[DFT-r2SCAN] Al2Ga6P3As5 (Pm, #6), neutral P-site vacancy (site 2 of 3), 32 atoms per supercell: theoretical electronic gap between occupied and empty levels = 0.000 eV
[DFT-PBEsol] HgAsP (R3m, #160): bulk modulus B = 25 GPa
[DFT-PBEsol] TiNb3C2Ge2 (11-20) (P3m1, #156), film thickness 6.3 Å: DOS near E_F (about ±0.2 eV) = 0.508 states/eV per atom
[PET-OMAD-S (machine-learned potential)] ordered Ta0.25Nb0.75Ru (P4/mmm, #123): formation energy = -0.2 eV atom⁻¹